DFT results

1. Au₂Ti (P6/mmm, No. 191): hybrid DFT (HSE06) electronic DOS in a window of about ±0.4 eV centered on the Fermi energy 0.526 states/eV per atom